Calculated properties

At the PBEsol level, Nb2Mo5 (I4/mmm) shows a B0 of 252 GPa.
According to PBEsol, MnAgGa2Te4 (I-42m) has a B0 of 41 GPa.
According to r2SCAN, Zr2Ti2Zn (Cmmm) has a B0 of 102 GPa.
According to MACE-MPA-0 (machine-learned potential), Pd4AgGa (Cmmm) has a B0 of 143 GPa.
At the SevenNet-0 (machine-learned potential) level, lithium orthovanadate (I-43m) shows a B0 of 73 GPa.
At the HSE06 level, Cs2H2Te (C2/c) shows a B0 of 11 GPa.
According to r2SCAN, LaYNi4Ga2 (P-6m2) has a B0 of 94 GPa.
At the PBEsol level, Cu3HgZn (C2/c) shows a B0 of 134 GPa.
At the PET-OMAD-S (machine-learned potential) level, ZrTaV4 (I212121) shows a B0 of 149 GPa.
According to PBEsol, SrCrF6 (Fm-3m) has a B0 of 54 GPa.
At the SevenNet-l3i5 (machine-learned potential) level, KUF6 (R-3) shows a B0 of 13 GPa.
According to PET-MAD-S 1.6+D3(BJ) (machine-learned potential), C14H12F4Br2N2 (P2_1/c) has a B0 of 9 GPa.